Simulation summary

Crystal  Space group  Functional  Computed Eg^dir [eV]
Mg3TeS2  Cc  r2SCAN+rVV10  3.11
Ag2SnBr2F4  I4/mmm  HSE06  1.33
Cs2GeP2  Ibam, orthorhombic  r2SCAN  1.93
BiRhTe  P213  r2SCAN+D4  0.50